transition-state theory on optB88-vdW//r2SCAN+rVV10 (no better than guessing on published processes) predicts that the initial uptake of WCl5 after the inhibitor aniline (100 Pa; a layer with a one-molecule gap in each cell wherever it stays) on bare W(110) versus amorphous Si3N4 with 4.3 NH2 and 4.3 NH per nm² (precursor at 10 Pa) (remark: r2SCAN+rVV10 missed its lab check on sticking probabilities; first steps on ideal surfaces, not a film's selectivity; one patch of a glass that a learned potential made; the slab has a lower form; this approach missed its lab check on selectivity; uptake on W(110) may be too high) has a log10 of the W(110)/Si3N4 uptake rate ratio at 250 °C of 0.0, a log10 of the W(110)/Si3N4 uptake rate ratio at 400 °C of 0.0 and a log10 of the W(110)/Si3N4 uptake rate ratio at 550 °C of 0.0.